compound & space group & case & method & remark & result \\
\hline
Br6MgSn2 & P-31m & - & PBEsol & - & mean atomic volume 30.7 Å³ per atom \\
TaNbAsP & Imm2 & (010) surface, 3.4 Å film & PBEsol & doubtful: the gap is so narrow that the bands may be crossed or inverted & computed minimum vertical band gap 0.134 eV \\